Computed values

SnIn2GeP4 (Fmm2), neutral Ge vacancy, 32-atom cell by HISS → DOS within ~0.4 eV of E_F 0.097 states/eV per atom
rock-salt indium monoarsenide, Si_In center, doped with 25% silicon by PBEsol+D3(BJ) → DOS within ~0.4 eV of E_F 0.439 states/eV per atom
VCuGa2 (P4/mmm), neutral V-on-Cu antisite, 32-atom cell by HSE → DOS within ~0.4 eV of E_F 0.239 states/eV per atom
Nb4MoS10 (R3m), neutral S vacancy (site 1 of 10), 45-atom cell by rev-vdW-DF2 → DOS within ~0.4 eV of E_F 0.558 states/eV per atom
Ir3La2MgGe4 (#21), Sb_Ge center (site 1 of 3), on 1 of 12 sublattice sites by r²SCAN → DOS within ~0.4 eV of E_F 0.524 states/eV per atom
Ga5In4Zn (#1), Li_Ga center (site 1 of 5), on 1 of 15 sublattice sites by r²SCAN → DOS within ~0.4 eV of E_F 0.379 states/eV per atom
Co2Pd2Ni3 (R3m), Rh substituting for Co (next to 6 Co, 3 Ni and 3 Pd), 25% Rh by r²SCAN (remark: doubtful) → DOS within ~0.4 eV of E_F 1.087 states/eV per atom
Au2AgPd5 (#65) by r²SCAN → DOS within ~0.4 eV of E_F 1.062 states/eV per atom, Hill shear modulus 46.01 GPa, modulus of elasticity (Hill average) 126.3 GPa, mixing energy relative to Pd5Ag3 and Pd5Au3 in the Cmmm structure -12.13 meV/atom, ν_VRH 0.373, speed of sound (longitudinal, polycrystalline) 4.086 km s⁻¹
Ga5HfMg2 (#12), Sn_Ga center (next to 8 Ga and 4 Hf), on 1 of 20 sublattice sites by r²SCAN → DOS within ~0.4 eV of E_F 0.351 states/eV per atom
Sn4AgSb5 (#139) by r2SCAN+SOC → DOS within ~0.4 eV of E_F 0.468 states/eV per atom
AlNi2La5 (#69), Cu_Ni center, on 1 of 8 sublattice sites by r²SCAN → DOS within ~0.4 eV of E_F 1.051 states/eV per atom
Sn6CuNi (#148) by GGA-PBEsol → DOS within ~0.4 eV of E_F 0.443 states/eV per atom
Sr4GaBi (C2/c) by GGA-PBEsol → DOS within ~0.4 eV of E_F 0.739 states/eV per atom
GaTi4SiC2 (#187), Si_C^0 center, cell size N_atoms = 32 by r²SCAN → DOS within ~0.4 eV of E_F 0.375 states/eV per atom
InBiO2 (R-3m), Pb substituting for In, 1 in 7 by HSE03 → DOS within ~0.4 eV of E_F 0.109 states/eV per atom
RhFeBaP2 (#119) by WC → DOS within ~0.4 eV of E_F 0.527 states/eV per atom